DFT results

Fe1 Li1 Sb1 [No. 216] by r²SCAN → formation enthalpy -0.05 eV atom⁻¹
PbTe2 [P3m1] by r²SCAN → formation enthalpy -0.27 eV atom⁻¹